rVV10 predicts that Mo₃ReSe₈ (P6̄m2) has a frequency of the lowest Γ-point optical mode (negative values denote imaginary frequencies) of 16.15 1/cm.
DFT-PBEsol predicts that KB₃S₅ (P1) has a frequency of the lowest Γ-point optical mode (negative values denote imaginary frequencies) of 66.70 1/cm, an average ε∞ of 4.433 and a polarization-averaged long-wavelength refractive index of 2.106.
PET-MAD-S 1.6 (machine-learned potential) predicts that In₂BP₃ (I4̄m2) (-0.5% biaxial strain parallel to (001)) has a volume per atom of 20.2 Å³ per atom.
DFT-PBEsol predicts that Cd2STe (P3m1) has a volume per atom of 29.3 Å³ per atom.
r2SCAN+D3(BJ)-ATM predicts that Al₄AgCuSr₂Si₂ (C2) has a heat of formation of -0.34 eV/atom.
HSE06+D3(BJ) gives SnHf₂S₄Se₂ (P3m1) a heat of formation of -1.37 eV/atom.
PET-OMat-S (machine-learned potential) predicts that CdCa₄As (P4/mmm) has an elastic tensor component C44 of 10.03 GPa and a νH of 0.323.
r2SCAN+D3(BJ) predicts that CdCaH₂O₂F₂ (Pm) (remark: doubtful) has a hole conductivity effective mass (directional harmonic mean) of 2.420 m_0.
HSEsol+SOC gives ordered BaSr₀.₅Ca₃.₅Cd (I4mm) an average DOS within approximately ±0.4 eV of the Fermi level of 0.846 states/eV per atom.
MACE-MPA-0 (machine-learned potential) predicts that In₂AgAuNi (P3m1) has a bulk elastic modulus of 76 GPa.
DFT (LDA) predicts that magnesium telluride (MgTe) (R3̄m) (+0.5% biaxial strain parallel to (0001)) has a strain energy of 0.397 meV per atom and a mean in-plane normal stress in the tension-positive convention of 0.406 GPa.
DFT (LDA) predicts that Rb₂PoI₆ (I4/m) has a volume per atom of 40.9 Å³ per atom.